Simulation summary

## Hf3TiO8 [I-42m]
SevenNet-0 (machine-learned potential) results
cell volume per atom: 11.0 Å^3/atom

## CsKBi2O6 [Fm-3m]
MACE-MPA-0 (machine-learned potential) results
remark: doubtful: the cell and its end members may not have kept one structure
E_mix (ref. CsBiO3 and KBiO3, both Pm-3m): 8.300 meV/atom